{"compound": "CdIn2Te4", "space_group": "P1", "method": "DFT (r2SCAN)", "E_f [eV per atom]": -0.50}
{"compound": "GaSc6InN8", "space_group": "C2/m, #12", "method": "DFT (PBEsol)", "E_f [eV per atom]": -1.53}